First-principles data

HSE06 hybrid DFT gives Ti₃TaO (Pm3̄m, #221) a Hill-averaged Poisson ratio of 0.286, a polycrystalline P-wave velocity of 6.325 km/s, a shear sound speed (polycrystalline) of 3.465 km/s and a Debye temperature (elastic) of 474.2 K. DFT (PBEsol) predicts that WRuCoPd (Pmmm, #47) has a Hill-averaged Poisson ratio of 0.273, a polycrystalline P-wave velocity of 5.970 km/s, a shear sound speed (polycrystalline) of 3.337 km/s and a Debye temperature (elastic) of 466.9 K. HSE06 hybrid DFT gives AuSnBi (F4̄3m, #216) a Hill-averaged Poisson ratio of 0.460. DFT (PBEsol) gives Ba₂AlSbO₆ (Fm3̄m, #225) a Hill-averaged Poisson ratio of 0.236, a polycrystalline P-wave velocity of 6.578 km/s, a shear sound speed (polycrystalline) of 3.865 km/s and a Debye temperature (elastic) of 549.0 K. DFT (PBEsol) predicts that Sr2RuH6 (Fm-3m) has a Hill-averaged Poisson ratio of 0.238, a polycrystalline P-wave velocity of 4.698 km/s, a shear sound speed (polycrystalline) of 2.756 km/s and a Debye temperature (elastic) of 399.1 K. optB88-vdW gives AlNbO₄ (F4̄3m, #216) a Hill-averaged Poisson ratio of 0.410, a polycrystalline P-wave velocity of 7.378 km/s, a shear sound speed (polycrystalline) of 2.878 km/s and a Debye temperature (elastic) of 334.7 K.